formula; symmetry; case; method; remark; result
Bi1 Fe9 Hg4 Ni16; P4/mmm; -; r²SCAN; with most of the surface rearranged; "weighted surface energy γ̄ (Wulff shape) 1.07 J m-2; relative area of the most exposed facet family in the Wulff construction 61 %; flatness of the equilibrium crystal habit 1; equilibrium crystal shape (ECS) elongation 1.37; energy of formation of a 5 nm nanocrystal 0.293 eV/atom"
Hg7 N6 Ti10; R3m; -; r²SCAN; -; "weighted surface energy γ̄ (Wulff shape) 0.62 J m-2; relative area of the most exposed facet family in the Wulff construction 69 %; flatness of the equilibrium crystal habit 4.01; equilibrium crystal shape (ECS) elongation 1; sphericity (Wulff construction) 0.65; energy of formation of a 5 nm nanocrystal -1.006 eV/atom"
Pd3 S2 Se6; R-3; -; r2SCAN+rVV10; -; "weighted surface energy γ̄ (Wulff shape) 0.56 J m-2; relative area of the most exposed facet family in the Wulff construction 51 %; flatness of the equilibrium crystal habit 1; equilibrium crystal shape (ECS) elongation 1.07; sphericity (Wulff construction) 0.93; energy of formation of a 5 nm nanocrystal -0.155 eV/atom"
SrMgGe; P4/nmm; -; r²SCAN; -; "weighted surface energy γ̄ (Wulff shape) 0.67 J m-2; relative area of the most exposed facet family in the Wulff construction 37 %; flatness of the equilibrium crystal habit 1.74; equilibrium crystal shape (ECS) elongation 1; sphericity (Wulff construction) 0.88; energy of formation of a 5 nm nanocrystal -0.491 eV/atom"
In1 La2 O2; I4/mmm; -; r²SCAN; -; "weighted surface energy γ̄ (Wulff shape) 0.70 J m-2; flatness of the equilibrium crystal habit 1.22; equilibrium crystal shape (ECS) elongation 1; energy of formation of a 5 nm nanocrystal -2.520 eV/atom"
hafnium zirconate; P-1; -; r²SCAN; -; "weighted surface energy γ̄ (Wulff shape) 1.33 J m-2; relative area of the most exposed facet family in the Wulff construction 26 %; flatness of the equilibrium crystal habit 1.12; equilibrium crystal shape (ECS) elongation 1.08; sphericity (Wulff construction) 0.88; energy of formation of a 5 nm nanocrystal -3.640 eV/atom"
C15 Li1 Nb12 S6 Ta6; P-31m; -; r²SCAN; -; "weighted surface energy γ̄ (Wulff shape) 0.59 J m-2; relative area of the most exposed facet family in the Wulff construction 76 %; flatness of the equilibrium crystal habit 6.28; equilibrium crystal shape (ECS) elongation 1; sphericity (Wulff construction) 0.54; energy of formation of a 5 nm nanocrystal -0.727 eV/atom"
Lu2 N2 S2 V1; I41/acd; face: (0 0 1); r²SCAN; -; "weighted surface energy γ̄ (Wulff shape) 0.51 J m-2; relative area of the most exposed facet family in the Wulff construction 66 %; flatness of the equilibrium crystal habit 3.76; equilibrium crystal shape (ECS) elongation 1; sphericity (Wulff construction) 0.67; energy of formation of a 5 nm nanocrystal -1.730 eV/atom"
O4 Y2; C2/m; -; r2SCAN+rVV10; -; "weighted surface energy γ̄ (Wulff shape) 1.21 J m-2; relative area of the most exposed facet family in the Wulff construction 55 %; flatness of the equilibrium crystal habit 1.03; equilibrium crystal shape (ECS) elongation 1.11; sphericity (Wulff construction) 0.85; energy of formation of a 5 nm nanocrystal -3.160 eV/atom"
Cu1 Ni12 Rb1 Sb2 Zn9; P4/mmm; -; r²SCAN; -; "weighted surface energy γ̄ (Wulff shape) 0.65 J m-2; relative area of the most exposed facet family in the Wulff construction 69 %; flatness of the equilibrium crystal habit 4.52; equilibrium crystal shape (ECS) elongation 1; sphericity (Wulff construction) 0.65; energy of formation of a 5 nm nanocrystal -0.121 eV/atom"
TKP; Pnma; -; r²SCAN; -; "weighted surface energy γ̄ (Wulff shape) 0.43 J m-2; relative area of the most exposed facet family in the Wulff construction 45 %; flatness of the equilibrium crystal habit 1.1; equilibrium crystal shape (ECS) elongation 1.06; sphericity (Wulff construction) 0.92; energy of formation of a 5 nm nanocrystal -2.334 eV/atom"
Cs2Sr3Ti4O11F2; Fmm2; -; r2SCAN+rVV10; -; "weighted surface energy γ̄ (Wulff shape) 0.41 J m-2; relative area of the most exposed facet family in the Wulff construction 73 %; flatness of the equilibrium crystal habit 4.76"